Computed values

With r²SCAN, we obtain for Cr2SbAsO6 [Pmc2_1] a net moment of 0.00 μB per atom.